Ni6CuAg2In3 in P-6m2 / PET-OMat-S (machine-learned potential) / Debye temperature ΘD from the average sound velocity: 273.1 K
ScInGa2O6 in #146 / SevenNet-0 (machine-learned potential) / Debye temperature ΘD from the average sound velocity: 487.8 K